Computed values

According to r2SCAN meta-GGA, interstitial Co in monoclinic HfO2 [P21/c] (net spin 0 μB at charge -1 and 1 μB at charge -2) (remark: a lower electronic state was found; one charge is never the lowest (negative U); one charge would lose its carrier to a band; the host also self-traps holes; such energies were too low in their lab check) has a vertical PL energy, valence band hole captured by the defect at q = -2 of 1.75 eV.